First-principles data

CH₃CH₂OH* → CH₃CH₂O* + H* on Ru(0001) precovered with 11.8 F/nm² (simulation cell of 1.02 nm² in the surface plane) was studied in optB88-vdW//rev-vdW-DF2 (remark: the same calculation in rev-vdW-DF2 missed its lab check on clean surfaces' barriers), where its activation barrier from the adsorbed reactant equals 2.10 eV, its reverse activation barrier from the separately adsorbed products equals 1.01 eV, its energy of the transition state relative to the gas-phase reactant equals 0.45 eV and its energy of the transition state less that on the clean surface, both relative to the gas equals 0.56 eV.
Within HSE06, H interstitial close to the Si(111)/SiO₂ interface (on the a-SiO₂ side, 0.1 Å from interface 1, bonds to Si: 2 at charge +1, 1 at charge -1) (remark: one site in one model; a metastable level; this method missed its lab check; includes rebonding) is found to have a vertical level above valence band of Si (charge 0 to +1) of -0.13 eV, a relaxation energy after the vertical transition (charge 0 to +1) of 0.84 eV and a mass-weighted displacement ΔQ between the charge states (+1/0) of 4.7 amu^½ Å.